GGA-PBEsol run on NiFe (R-3m, No. 166) finished: E_form = 0.0 eV per atom